Computed values

[AM05] HfNbO4 (I-4m2): N(E) within ~0.2 eV of EF = 0.819 states/eV per atom, Voigt–Reuss–Hill shear modulus = 26.42 GPa, Young's modulus (Voigt–Reuss–Hill average) = 75.52 GPa, elastic stiffness c11 = 270.6 GPa, elastic stiffness c12 = 221.8 GPa, elastic stiffness c13 = 155.8 GPa
[LDA] AlIr₇ (Fm3̄m): N(E) within ~0.2 eV of EF = 0.781 states/eV per atom
[HSE06] Ag₃Ru (P6̄m2), constrained to the RuRh₃ lattice: N(E) within ~0.2 eV of EF = 0.395 states/eV per atom, spin polarization near the Fermi level = -31.62 %
[r2SCAN+SOC] D022 TaPd3 (I4/mmm), +3.6% uniaxial strain along [100]: N(E) within ~0.2 eV of EF = 0.353 states/eV per atom, average band velocity magnitude at EF = 5.358 10⁵ m/s, strain-induced change in total energy = 9.461 meV per atom, applied uniaxial stress (σ > 0 for tension) = 5.615 GPa
[PBEsol] Zn₃LaSi (I4mm), constrained to the LaZn₃Al lattice: N(E) within ~0.2 eV of EF = 0.346 states/eV per atom, Drude ħω_p (rms average over x, y and z) = 4.493 eV, in-plane Drude plasma frequency = 4.546 eV, bare c-axis plasma frequency ωp,c = 4.385 eV, orientationally averaged ρλ figure of merit = 16.88 10⁻¹⁶ Ω m², bulk resistivity × MFP, basal plane = 16.64 10⁻¹⁶ Ω m²
[PBEsol] Cu₃AgRh₂ (P4/mmm): N(E) within ~0.2 eV of EF = 1.172 states/eV per atom, spin polarization near the Fermi level = -13.88 %, Voigt–Reuss–Hill shear modulus = 55.10 GPa, Young's modulus (Voigt–Reuss–Hill average) = 150.4 GPa, elastic stiffness c11 = 260.8 GPa, elastic stiffness c12 = 132.8 GPa
[PBEsol] InB₃N₂As₂ (P3m1): N(E) within ~0.2 eV of EF = 0.073 states/eV per atom
[revTPSS] Sn₂Pd (Fm3̄m): N(E) within ~0.2 eV of EF = 0.389 states/eV per atom, average band velocity magnitude at EF = 9.636 10⁵ m/s
[LDA] Ga4AlP2Sb3 (R3m): N(E) within ~0.2 eV of EF = 0.028 states/eV per atom
[r2SCAN+SOC] PtCu₃Mo₄ (Cmm2): N(E) within ~0.2 eV of EF = 0.609 states/eV per atom
[LDA (VWN)] Ag₂Au₃ (Immm): N(E) within ~0.2 eV of EF = 0.267 states/eV per atom
[LDA] VWS₂Se₂ (P3m1): N(E) within ~0.2 eV of EF = 0.473 states/eV per atom, spin polarization near the Fermi level = -15.95 %, maximum atom-resolved spin moment = 0.393 μ_B